| Compound | Space group | Theory | Site moments (Eu) [μB] |
|---|---|---|---|
| EuYF5 | C2/c | r²SCAN | 6.80 |